Computed values

When Ta5HfC3Si3 [Cm] (-1% equibiaxial strain in (001)) is calculated with PET-MAD-S 1.6 (machine-learned potential), the strain energy per atom is 3.415 meV/atom and the avg. in-plane stress (+ = tension) is -3.934 GPa. We ran MACE-MPA-0 (machine-learned potential) on HfCo6Ge3Si3 [P-6m2] (-1.5% [11-20] uniaxial strain) and found that its strain energy per atom is 2.444 meV/atom and its uniaxial stress σ (positive in tension) is -4.171 GPa. When hexagonal Gd2O3 [P-3m1] (+1% biaxial strain in the (0001) plane, other dimensions held) is calculated with SevenNet-l3i5 (machine-learned potential), the strain energy per atom is 3.156 meV/atom and the avg. in-plane stress (+ = tension) is 3.391 GPa. We ran PBEsol on ScNbO4 [Pmn21] (-1% uniaxial strain along [001]) and found that its strain energy per atom is 0.874 meV/atom and its uniaxial stress σ (positive in tension) is -2.319 GPa. When scheelite-type ZrSiO4 (+1% equibiaxial strain in (100)) is calculated with rigid-ion Morse (force field), the strain energy per atom is 2.926 meV/atom and the avg. in-plane stress (+ = tension) is 4.594 GPa. When Ge3Si [Cm] (+4.5% shear strain between [001] and [010]) is calculated with Tersoff (force field), the strain energy per atom is 9.376 meV/atom and the shear component of the stress tensor is 3.030 GPa. When ordered Ba0.5Sr0.5TeO3 [Pm] (+1% equibiaxial strain in (001)) is calculated with SevenNet-l3i5+D3(BJ) (machine-learned potential), the strain energy per atom is 1.209 meV/atom and the avg. in-plane stress (+ = tension) is 1.069 GPa. When D022 TiAl3 (+3% equibiaxial strain in (001)) is calculated with PBEsol (remark: doubtful), the strain energy per atom is 21.02 meV/atom. When FeCo3 [Cmmm] (+2.4% biaxial strain in (001), no Poisson relaxation) is calculated with MACE-MPA-0 (machine-learned potential), the strain energy per atom is 13.96 meV/atom and the avg. in-plane stress (+ = tension) is 7.950 GPa. When a sheet of ZrTe2 (+1.5% biaxial strain in its plane) is calculated with PBEsol (remark: doubtful), the strain energy per atom is 3.708 meV/atom. We ran vdW-DF-cx on a nanosheet of GeBi2Te4 (biaxially strained in plane by +1%) and found that its strain energy per atom is 1.829 meV/atom and its avg. in-plane σ_2D (tension > 0) is 1.176 N/m. We ran PET-OMat-S (machine-learned potential) on NbSiC2 [P3m1] (+1.6% biaxial strain in (0001), no Poisson relaxation) and found that its strain energy per atom is 8.174 meV/atom and its avg. in-plane stress (+ = tension) is 6.240 GPa. We ran GFN1-xTB (tight binding) on ordered Ge0.75Sn0.25 [P-4m2] (+2% equibiaxial strain in (100)) and found that its strain energy per atom is 7.096 meV/atom and its avg. in-plane stress (+ = tension) is 2.095 GPa. We ran MACE-MPA-0 (machine-learned potential) on MgSiO3 [C2/m] (-3% biaxial strain in the (100) plane) and found that its strain energy per atom is 17.60 meV/atom and its avg. in-plane stress (+ = tension) is -8.085 GPa. We ran LDA on rocksalt PbSe (+0.8% [110] uniaxial strain) and found that its strain energy per atom is 0.152 meV/atom and its uniaxial stress σ (positive in tension) is 0.344 GPa. We ran PET-OMAD-S (machine-learned potential) on ordered Ta0.75Nb0.25C [C2/m] (+1% equibiaxial strain in (001)) and found that its strain energy per atom is 3.578 meV/atom and its avg. in-plane stress (+ = tension) is 5.210 GPa. When Ga4Al4N7As [Pm] (under uniaxial strain of +1.6% in the [100] direction, other dimensions fixed) is calculated with PET-OMat-S (machine-learned potential), the strain energy per atom is 2.881 meV/atom and the uniaxial stress σ (positive in tension) is 4.584 GPa. When ordered Ga0.875Al0.125P0.75Sb0.25 [Pm] (-1% equibiaxial strain in (001)) is calculated with GFN1-xTB (tight binding), the strain energy per atom is 1.719 meV/atom and the avg. in-plane stress (+ = tension) is -1.172 GPa. We ran r2SCAN on In2BAlN4 [I-4] (+2% biaxial strain in the (001) plane) and found that its strain energy per atom is 6.715 meV/atom and its avg. in-plane stress (+ = tension) is 4.688 GPa. When cassiterite (SnO2) (-2% equibiaxial strain in (110)) is calculated with r2SCAN, the strain energy per atom is 17.64 meV/atom and the avg. in-plane stress (+ = tension) is -12.20 GPa. We ran LDA on NiAuSn8 [C222] (+2% biaxial strain in (001), no Poisson relaxation) (remark: doubtful) and found that its strain energy per atom is 9.258 meV/atom. When WO2Cl2 [Pmc21] (-1% uniaxial strain along [100]) is calculated with rev-vdW-DF2, the strain energy per atom is 0.395 meV/atom and the uniaxial stress σ (positive in tension) is -0.282 GPa. We ran r2SCAN on K2Zn6O7 [P42/mnm] (-1.6% biaxial strain in the (001) plane) and found that its strain energy per atom is 2.912 meV/atom and its avg. in-plane stress (+ = tension) is -2.257 GPa. When BaAgAs [P63/mmc] (+3% equibiaxial strain in (10-10)) is calculated with PBEsol, the strain energy per atom is 14.16 meV/atom and the avg. in-plane stress (+ = tension) is 2.681 GPa.